DFT results

compound	case	method	remark	result
the aqueous cleavage of the Ge-Si bond of Ge(OH)2-Si on an edge of a ten-atom cage cut from silicon and capped with H, as on a (100) face, with Si elsewhere (a cluster model of SiGe) by water	3 further explicit waters, in pure water, an alternative to the lowest path found, associative path	LC-ωPBE-D3(BJ)/SMD//B3LYP-D4	this method missed its lab check; ωB97M-V's barriers for Ge and SiGe are far above those from measured etch rates	Gibbs energy barrier at 25 °C (largest rise from the reactants or any minimum reached first) 150.8 kJ/mol
hydrolytic cleavage of the silicon–oxygen bond of the SiO2 model compound Si(OH)2F-OSi(OH)3 by H2O in an aqueous medium	1 further explicit water, in pure water, an alternative to the lowest path found, associative path	r2SCAN-D4/SMD//B3LYP-D4	this method missed its lab check	Gibbs energy barrier at 25 °C (largest rise from the reactants or any minimum reached first) 72.5 kJ/mol
Ta–O bond cleavage in TaO(OH)2-OTaO(OH)2 (a cluster model of Ta2O5) by H3PO4 in aqueous solution	no further explicit waters, etchant at 1 mol/L, an alternative to the lowest path found, a path on which the metal first binds the new group	PBE0-D3(BJ)/SMD//B3LYP-D4	this method missed its lab check; the metal has fewer neighbors than in many solids, so may react far more easily than its film; the metal may hold too few waters; ωB97M-V's barriers on metals are below measured ones; forms with a further bridge, which can be much lower, were left out	Gibbs energy barrier at 25 °C (largest rise from the reactants or any minimum reached first) 69.8 kJ/mol
Si–H bond-breaking reaction of SiH(OH)2-H with HF in water	3 further explicit waters, etchant at 1 mol/L, an alternative to the lowest path found, associative path	PBE0-D3(BJ)/SMD//B3LYP-D4	this method missed its lab check; a structure keeps a stray imaginary mode	Gibbs energy barrier at 25 °C (largest rise from the reactants or any minimum reached first) 66.7 kJ/mol
the aqueous cleavage of the Si-C bond of SiF3-CH2OH (a cluster model of a low-k film, as made or after a plasma) by water	3 further explicit waters, in pure water, associative path	ωB97M-V/SMD//B3LYP-D4	this method missed its lab check	Gibbs energy barrier at 25 °C (largest rise from the reactants or any minimum reached first) 131.5 kJ/mol; log10 of the Eyring rate per bond in s⁻¹ (25 °C, in pure water) -10.3
cleavage of the SiH2-Si back bond (the Si-Si bond) by aqueous OH⁻ and N(CH3)4⁺ on an edge of a ten-atom Si cluster capped with H, representing a Si(100) face	3 further explicit waters, etchant at 1 mol/L, its parts already together, associative path	ωB97M-V/C-PCM//B3LYP-D4	this method missed its lab check	Gibbs energy barrier at 25 °C (largest rise from the reactants or any minimum reached first) 35.0 kJ/mol; log10 of the Eyring rate per bond in s⁻¹ (25 °C, 1 mol/L of preassociated etchant) 6.7
aqueous cleavage of the Si-O bond of SiF-O at a bridgehead of the cage Si(OSiH2O)3SiH (a cluster model of SiO2) by HF with H3O⁺	3 further explicit waters, etchant at 1 mol/L, its parts already together, associative path	PBE0-D3(BJ)/SMD//B3LYP-D4	this method missed its lab check	Gibbs energy barrier at 25 °C (largest rise from the reactants or any minimum reached first) 73.2 kJ/mol; log10 of the Eyring rate per bond in s⁻¹ (25 °C, 1 mol/L of preassociated etchant) 0.0
hydrolytic cleavage of the aluminum–arsenic bond of the AlAs model compound Al(OH)2(H2O)-AsH2 by H2O in an aqueous medium	3 further explicit waters, in pure water, an alternative to the lowest path found, hydrolysis	ωB97M-V/SMD//B3LYP-D4	this method missed its lab check; the metal has fewer neighbors than in many solids, so may react far more easily than its film; the metal may hold too few waters; ωB97M-V's barriers on metals are below measured ones	Gibbs energy barrier at 25 °C (largest rise from the reactants or any minimum reached first) 54.0 kJ/mol